Within PBEsol on r2SCAN+rVV10 geometries, a freestanding anatase (I41/amd) TiO$_{2}$ (100) slab with 8 cation layers (zero adsorbate coverage) (remark: not checked against measurements; these methods wrongly put other TiO2 phases below rutile) is found to have an energy relative to the bulk rutile (P42/mnm) phase of 130.9 meV per cation and an energy of the crystal that it was cut from relative to the bulk rutile (P42/mnm) phase of -63.4 meV per cation.